Calculated properties

ordered Si0.25Ge0.75C (space group Amm2)
functional: DFT-HSE06
V/N: 12.0 A^3/atom

MgLaSn (space group P4/nmm), (100) surface plane, 18.4 Å film
functional: DFT-HSE06
average DOS within approximately ±0.2 eV of the Fermi level: 0.615 states/eV per atom